* RbNa<sub>2</sub>Ge<sub>2</sub>Br<sub>7</sub> (Imm2): r2SCAN+rVV10 shifted to the HSE06 gap calculated offset of the absorption onset above the band gap 0.00 eV, direct absorption onset at α = 10 μm⁻¹ 2.54 eV, ideal solar cell efficiency η (thickness L = 0.5 μm, direct absorption) 25.2 %
* Ce2PdS4 (Fdd2): r2SCAN shifted to the HSE06 gap calculated offset of the absorption onset above the band gap 0.09 eV, direct absorption onset at α = 10 μm⁻¹ 0.53 eV, 589 nm absorption coefficient due to k-conserving transitions 35 per μm, ideal solar cell efficiency η (thickness L = 0.5 μm, direct absorption) 5.6 %
* Tl<sub>2</sub>TiSb<sub>2</sub>Se<sub>6</sub> (C2/m): r2SCAN+rVV10 shifted to the HSE06 gap calculated offset of the absorption onset above the band gap 0.09 eV, direct absorption onset at α = 10 μm⁻¹ 1.18 eV, 589 nm absorption coefficient due to k-conserving transitions 26 per μm, ideal solar cell efficiency η (thickness L = 0.5 μm, direct absorption) 29.6 %
* GaCr3S5 (P1): r2SCAN shifted to the HSE06 gap calculated offset of the absorption onset above the band gap 0.30 eV, direct absorption onset at α = 10 μm⁻¹ 2.43 eV, 589 nm absorption coefficient due to k-conserving transitions 2.1 per μm, ideal solar cell efficiency η (thickness L = 0.5 μm, direct absorption) 19.4 %
* Cs<sub>2</sub>RbPdO<sub>2</sub> (Pnnm): r2SCAN+rVV10 shifted to the HSE06 gap calculated offset of the absorption onset above the band gap 0.10 eV, direct absorption onset at α = 10 μm⁻¹ 1.87 eV, 589 nm absorption coefficient due to k-conserving transitions 0.043 per μm, ideal solar cell efficiency η (thickness L = 0.5 μm, direct absorption) 12.0 %
* SnGeMoO<sub>6</sub> (P4<sub>2</sub>nm): r2SCAN shifted to the HSE06 gap calculated offset of the absorption onset above the band gap 0.11 eV, direct absorption onset at α = 10 μm⁻¹ 2.07 eV, 589 nm absorption coefficient due to k-conserving transitions 16 per μm, ideal solar cell efficiency η (thickness L = 0.5 μm, direct absorption) 16.2 %
* MnPt<sub>2</sub>O<sub>6</sub> (P-31m): r2SCAN shifted to the HSE06 gap calculated offset of the absorption onset above the band gap 0.20 eV, direct absorption onset at α = 10 μm⁻¹ 1.50 eV, 589 nm absorption coefficient due to k-conserving transitions 22 per μm, ideal solar cell efficiency η (thickness L = 0.5 μm, direct absorption) 27.0 %
* TlHgIrF<sub>6</sub> (P-31c): r2SCAN shifted to the HSE06 gap calculated offset of the absorption onset above the band gap 0.22 eV, direct absorption onset at α = 10 μm⁻¹ 2.58 eV, 589 nm absorption coefficient due to k-conserving transitions 0.00 per μm, ideal solar cell efficiency η (thickness L = 0.5 μm, direct absorption) 8.5 %
* BiHNa$_2$Sr (P4/mmm): r2SCAN+rVV10 shifted to the HSE06 gap calculated offset of the absorption onset above the band gap 1.06 eV, direct absorption onset at α = 10 μm⁻¹ 2.11 eV, 589 nm absorption coefficient due to k-conserving transitions 10 per μm, ideal solar cell efficiency η (thickness L = 0.5 μm, direct absorption) 7.5 %
* CdZnGe<sub>2</sub>As<sub>4</sub> (I-4): r2SCAN shifted to the HSE06 gap calculated offset of the absorption onset above the band gap 0.11 eV, direct absorption onset at α = 10 μm⁻¹ 1.87 eV, 589 nm absorption coefficient due to k-conserving transitions 24 per μm, ideal solar cell efficiency η (thickness L = 0.5 μm, direct absorption) 21.4 %
* BaMnO<sub>4</sub> (P2<sub>1</sub>2<sub>1</sub>2<sub>1</sub>): r2SCAN+U shifted to the HSE06 gap calculated offset of the absorption onset above the band gap 0.05 eV, direct absorption onset at α = 10 μm⁻¹ 1.91 eV, 589 nm absorption coefficient due to k-conserving transitions 24 per μm, ideal solar cell efficiency η (thickness L = 0.5 μm, direct absorption) 17.2 %
* BaLaCuS<sub>3</sub> (Cmcm): r2SCAN+rVV10 shifted to the HSE06 gap calculated offset of the absorption onset above the band gap 0.47 eV, direct absorption onset at α = 10 μm⁻¹ 3.87 eV, 589 nm absorption coefficient due to k-conserving transitions 0.00 per μm, ideal solar cell efficiency η (thickness L = 0.5 μm, direct absorption) 6.8 %
* C<sub>16</sub>H<sub>12</sub>CdO<sub>5</sub> (P2/c): r2SCAN+rVV10 shifted to the HSE06 gap calculated offset of the absorption onset above the band gap 0.15 eV, direct absorption onset at α = 10 μm⁻¹ 2.70 eV, 589 nm absorption coefficient due to k-conserving transitions 0.00 per μm, ideal solar cell efficiency η (thickness L = 0.5 μm, direct absorption) 8.5 %
* Sc<sub>2</sub>Se<sub>3</sub> (R-3c): r2SCAN shifted to the HSE06 gap calculated offset of the absorption onset above the band gap 0.19 eV, direct absorption onset at α = 10 μm⁻¹ 2.59 eV, 589 nm absorption coefficient due to k-conserving transitions 0.00 per μm, ideal solar cell efficiency η (thickness L = 0.5 μm, direct absorption) 16.9 %
* FeSn(PO<sub>4</sub>)<sub>2</sub> (P2<sub>1</sub>/m): r2SCAN+U shifted to the HSE06 gap calculated offset of the absorption onset above the band gap 2.05 eV, direct absorption onset at α = 10 μm⁻¹ 5.92 eV, 589 nm absorption coefficient due to k-conserving transitions 0.00 per μm, ideal solar cell efficiency η (thickness L = 0.5 μm, direct absorption) 4.5 %
* Pb<sub>4</sub>GeTeS<sub>4</sub> (R3m): r2SCAN+rVV10 shifted to the HSE06 gap calculated offset of the absorption onset above the band gap 0.21 eV, direct absorption onset at α = 10 μm⁻¹ 1.72 eV, 589 nm absorption coefficient due to k-conserving transitions 24 per μm, ideal solar cell efficiency η (thickness L = 0.5 μm, direct absorption) 25.2 %
* Na2Mg2US6 (C2/m): r2SCAN shifted to the HSE06 gap calculated offset of the absorption onset above the band gap 0.36 eV, direct absorption onset at α = 10 μm⁻¹ 2.91 eV, 589 nm absorption coefficient due to k-conserving transitions 0.00 per μm, ideal solar cell efficiency η (thickness L = 0.5 μm, direct absorption) 9.4 %
* C<sub>12</sub>H<sub>12</sub>N<sub>2</sub>Te<sub>2</sub> (P-1): r2SCAN+rVV10 shifted to the HSE06 gap calculated offset of the absorption onset above the band gap 0.02 eV, direct absorption onset at α = 10 μm⁻¹ 2.98 eV, 589 nm absorption coefficient due to k-conserving transitions 0.00 per μm, ideal solar cell efficiency η (thickness L = 0.5 μm, direct absorption) 17.0 %
* KMn<sub>2</sub>VCl<sub>8</sub> (C2/m): r2SCAN+U+rVV10 shifted to the HSE06 gap calculated offset of the absorption onset above the band gap 0.08 eV, direct absorption onset at α = 10 μm⁻¹ 4.80 eV, 589 nm absorption coefficient due to k-conserving transitions 0.00 per μm, ideal solar cell efficiency η (thickness L = 0.5 μm, direct absorption) 5.1 %
* K<sub>2</sub>TcI<sub>2</sub>Cl<sub>4</sub> (C2/m): r2SCAN+rVV10 shifted to the HSE06 gap calculated offset of the absorption onset above the band gap 0.14 eV, direct absorption onset at α = 10 μm⁻¹ 2.71 eV, 589 nm absorption coefficient due to k-conserving transitions 0.00 per μm, ideal solar cell efficiency η (thickness L = 0.5 μm, direct absorption) 9.1 %
* Na<sub>3</sub>Sm<sub>2</sub>TbTe<sub>6</sub> (C2/m): r2SCAN+rVV10 shifted to the HSE06 gap (remark: 4f levels left out) calculated offset of the absorption onset above the band gap 1.04 eV, direct absorption onset at α = 10 μm⁻¹ 2.83 eV, 589 nm absorption coefficient due to k-conserving transitions 0.00 per μm, ideal solar cell efficiency η (thickness L = 0.5 μm, direct absorption) 4.5 %
* Cs<sub>2</sub>Rb<sub>2</sub>PuO<sub>6</sub> (C2/m): r2SCAN shifted to the HSE06 gap calculated offset of the absorption onset above the band gap 1.18 eV, direct absorption onset at α = 10 μm⁻¹ 3.92 eV, 589 nm absorption coefficient due to k-conserving transitions 0.00 per μm, ideal solar cell efficiency η (thickness L = 0.5 μm, direct absorption) 1.4 %
* Rb<sub>2</sub>LaBiSe<sub>4</sub> (P2/m): r2SCAN+rVV10 shifted to the HSE06 gap calculated offset of the absorption onset above the band gap 0.31 eV, direct absorption onset at α = 10 μm⁻¹ 3.05 eV, 589 nm absorption coefficient due to k-conserving transitions 0.00 per μm, ideal solar cell efficiency η (thickness L = 0.5 μm, direct absorption) 8.5 %
* Sr<sub>2</sub>PaS<sub>4</sub> (Pbam): r2SCAN+rVV10 shifted to the HSE06 gap calculated offset of the absorption onset above the band gap 0.07 eV, direct absorption onset at α = 10 μm⁻¹ 4.85 eV, 589 nm absorption coefficient due to k-conserving transitions 0.00 per μm, ideal solar cell efficiency η (thickness L = 0.5 μm, direct absorption) 14.5 %